- zinc-blende AlP in F-43m, +1% biaxial strain in the (001) plane: DFT (PBEsol) (remark: without LO-TO splitting) highest optical phonon frequency at Γ 432 cm^-1; vs experimental value: unstrained AlP (sphalerite, F-43m): zone-centre TO phonon = 439 cm⁻¹ (298 K)
- monoclinic W₃Ag in No. 10: MACE-MPA-0 (machine-learned potential) (remark: without LO-TO splitting) highest optical phonon frequency at Γ 157 cm^-1